Calculated properties

r2SCAN gives Bi1 Sb3 Ti2 (space group Fmm2) a volume of 22.3 A^3/atom.

GW (G0W0@r²SCAN) gives KAlTe2 (space group P42/m) (-3% biaxial strain in the (001) plane) a theoretical energy band gap of 3.62 eV.

r2SCAN gives TiNi5 (space group Cmmm) (+1.5% biaxial strain in the (001) plane, other dimensions held) a mean nearest-neighbour distance of 2.498 Å, a shortest Ti–neighbor distance in the first coordination shell of 2.526 Å and a longest Ti–neighbour distance in the first coordination sphere of 2.551 Å.

PBEsol gives Ge6 Mo2 Nb1 Si2 W1 (space group Imm2) a formation energy of -0.28 eV/atom.

GW (G0W0@r²SCAN) gives F3 In1 K1 (space group R3) a theoretical direct band gap of 6.511 eV.

MACE-MPA-0+D3(BJ) (machine-learned potential) predicts that Al1 In1 O6 W1 (space group P-31c) ((11-20) in-plane biaxial strain of -2.4%) has a volume of 10.9 A^3/atom.

HSE06+D3 predicts that SnPt2O6 (space group C2/m) (+3% shear strain between [001] and [010]) has a theoretical energy band gap of 3.28 eV.

HLE16 predicts that Ga2 N3 Sc1 (space group Amm2) (fixed ScAl2N3 cell) has a reciprocal of the direction-averaged inverse hole effective mass of 0.436 m_e.

ωB97X predicts that Ag1 Cu3 Te4 Ti1 (space group I222) ((001) in-plane biaxial strain of -1.6%) has a theoretical direct band gap of 5.723 eV.

HSEsol gives Ag3 Nb1 Pd1 Pt1 (space group P1) (remark: doubtful: it includes the strain energy of another functional's geometry) an energy per atom referenced to the Pm atomic arrangement of -0.634 meV/atom.

r2SCAN predicts that Cu3 Ga5 Ru1 (space group I-4m2) (under 5 GPa) has a 589 nm reflectivity of 62.99 %, a refractive index at 589 nm of 3.363, an imaginary refractive index (589 nm) of 4.160, a refractive index at 193 nm of 1.091 and an imaginary refractive index (193 nm) of 2.174.

r²SCAN+D3(BJ) predicts that Mo1 S7 Se1 W3 (space group P3m1) has a formation energy of -0.95 eV/atom.

r2SCAN gives Ge1 Nb1 O4 (space group Cmmm) (under biaxial strain of +2% in the (001) plane, other dimensions fixed) a mean nearest-neighbour distance of 1.949 Å, a shortest Nb–neighbor distance in the first coordination shell of 2.062 Å and a longest Nb–neighbour distance in the first coordination sphere of 2.069 Å.

WC predicts that Ge1 Rh2 Si1 Sr1 (space group P4/nmm) (remark: doubtful) has an average DOS within approximately ±0.2 eV of the Fermi level of 0.560 states/eV per atom.

PET-MAD-S 1.6 (machine-learned potential) predicts that Bi1 In1 Zr6 (space group Pm-3) has a lowest ω_opt(Γ) (< 0 if imaginary) of 85.33 cm-1.

EAM (force field) gives Al3 Co4 Ni1 (space group P4mm) ([001], [100] shear strain component = +1.12%) (remark: doubtful: it relaxed to a cell whose proportions differ from the given one's by over 8%) a strain energy E_s of 0.649 meV/atom and a shear stress τ of 1.576 GPa.